Within r2SCAN meta-GGA, an interstitial chlorine atom in Ti₂AlN (P6₃/mmc) (energetically preferred site, Cl with 2 Ti and 3 Al neighbors) is found to have a shortest Cl-Ti distance of 2.27 Å, a shortest Cl-Al distance of 2.31 Å and a distance of Cl from the nearest ideal Al site of 1.72 Å.